- NaCl-type cadmium(II) selenide: rSCAN energy relative to zinc blende 112.0 meV per atom
- hexagonal zinc monoselenide: LDA energy relative to zinc blende 4.71 meV per atom
- 15R-carborundum: LDA (VWN) (remark: doubtful: it includes the strain energy of another functional's geometry) energy relative to zinc blende -1.13 meV per atom
- rock-salt mercury(II) sulfide in #225: LAK (remark: doubtful: it includes the strain energy of another functional's geometry) energy relative to zinc blende 235.9 meV per atom
- wurtzite boron monophosphide: SevenNet-l3i5 (machine-learned potential) energy relative to zinc blende 4.12 meV per atom
- 4H-ZnS in P63mc, started as P63mc: LDA energy relative to zinc blende 1.76 meV per atom
- BN in P-6m2, started as WC type: r²SCAN+rVV10 (remark: doubtful: it includes the strain energy of another functional's geometry) energy relative to zinc blende 2701 meV per atom